Computed values

Calculations on the (112̄0) surface of HgBi₂ (#164) with r2SCAN+rVV10 yield a surface energy σ of 0.48 J/m2.
With r2SCAN+rVV10, we obtain for NaCu₄Sb₂ (#166) an E_f of -0.11 eV per atom.